crystal	case	functional	remark	intensity-weighted ⟨ν̃_harm⟩ [cm⁻¹]
low-cristobalite SiO₂(101) (single-silanol coverage: 4.9 nm⁻²)	band of the umbrella of CH3 bonded to N (6 modes per cell) at the reacting site after the step O-H* + HfCp(NMe2)3 → O-Hf(NMe2)3* + CpH, 1.6 nm² per periodic cell	PBEsol	such values missed their lab check in r2SCAN+rVV10; the product may have lower forms	1372